{"compound": "ZrTi2N3", "space_group": "P-3m1, #164", "system": "(0001)-plane biaxial strain: +3%", "method": "PET-MAD-S 1.6 (machine-learned potential)", "strain energy [meV per atom]": 21.93, "⟨σ∥⟩ (tension positive) [GPa]": 11.19}
{"compound": "WMoO6", "space_group": "Amm2", "system": "+2% biaxial strain in the (001) plane, other dimensions held", "method": "r2SCAN", "strain energy [meV per atom]": 12.29, "⟨σ∥⟩ (tension positive) [GPa]": 6.701}